Simulation summary

Ba5Te3SSe (space group No. 8) by HSE -> calculated lowest direct bandgap 2.709 eV
Ag2PbBr4 (space group No. 12), (010) plane strained biaxially by +1.5%, remaining dimensions unchanged by RS-DDH -> calculated lowest direct bandgap 4.331 eV
ordered Sc0.5Ga0.5N (space group No. 166), under an applied pressure of 2.5 GPa by M05-2X -> calculated lowest direct bandgap 7.369 eV
KRbO (space group No. 129) by TASK -> calculated lowest direct bandgap 4.123 eV
ordered Bi2Se0.5Te2.5 (space group No. 166) by optB86b-vdW -> calculated lowest direct bandgap 0.317 eV
ordered Ga0.5Al0.5As (space group No. 156), +1% biaxial strain parallel to (0001) by PBEsol+D3(BJ) -> calculated lowest direct bandgap 0.726 eV
Sb2Te3 (space group No. 2) by HSE06+D3(BJ) -> calculated lowest direct bandgap 0.831 eV
PGaO2S (space group No. 99) by DFT-LDA -> calculated lowest direct bandgap 1.464 eV
Ba2AuP (space group No. 225), -0.75% biaxial strain parallel to (111) by HISS+SOC -> calculated lowest direct bandgap 1.388 eV
CdTe, +4.5% [110] uniaxial strain, lateral dimensions fixed by PBEsol+D3(BJ) -> calculated lowest direct bandgap 0.524 eV [experiment: unstrained CdTe (F-43m): band gap = 1.44 eV (298 K)]
KAgF6 (space group No. 166) by HSE -> calculated lowest direct bandgap 3.480 eV
InAuI2 (space group No. 12), uniaxially strained by +1% along [100] by TPSS -> calculated lowest direct bandgap 1.262 eV
CuCdAlS3 (space group No. 8) by revTPSS -> calculated lowest direct bandgap 0.798 eV
RbLiHfF6 (space group No. 149) by GW (G0W0@PBEsol) -> calculated lowest direct bandgap 10.96 eV
SnBiO2Cl (space group No. 107), at the lattice parameters of SnBiO2Br by DD-r2SCANH -> calculated lowest direct bandgap 3.138 eV
MgCd2HgS4 (space group No. 121) by HSE -> calculated lowest direct bandgap 2.176 eV
kesterite Cu2ZnSnSe4, under an applied pressure of 4.5 GPa by evGW0@r2SCAN -> calculated lowest direct bandgap 0.428 eV [experiment: Cu2ZnSnSe4 (kesterite, I-4) at ambient pressure: band gap = 1.0 eV (approximate value)]
AuCdI3 (space group No. 12) by HSE06+D3(BJ) -> calculated lowest direct bandgap 2.192 eV, harmonic mean of the directional hole effective masses 0.990 m_e, Hill shear modulus 7.07 GPa, aggregate Young's modulus Y (VRH) 19.42 GPa, Poisson's ratio νH in the Hill approximation 0.372
Bi2STeF2 (space group No. 156) by r2SCAN+D3(BJ) -> calculated lowest direct bandgap 1.618 eV
SO2 (space group No. 19), sheared by +4.5% between the [001] and [010] axes by TPSSh -> calculated lowest direct bandgap 4.249 eV
rocksalt SrO, +2.4% biaxial strain parallel to (110) by DFT-LDA -> calculated lowest direct bandgap 3.245 eV [experiment: unstrained SrO (NaCl type, Fm-3m): smallest direct gap = 5.79 eV (single crystal, 2 K, direct gap at X point)]
Rb2NaRhF6 (space group No. 225) by GGA-PBEsol -> calculated lowest direct bandgap 1.940 eV
YHCl2 (space group P63/mmc), on the lattice of LaHCl2 by r2SCAN+D3(BJ) -> calculated lowest direct bandgap 4.264 eV
NaIn2BiI6 (space group No. 146) by HISS -> calculated lowest direct bandgap 2.893 eV, harmonic mean of the directional hole effective masses 2.919 m_e, Hill shear modulus 3.09 GPa, aggregate Young's modulus Y (VRH) 8.54 GPa, elastic tensor component C11 18.20 GPa, elastic tensor component C12 13.76 GPa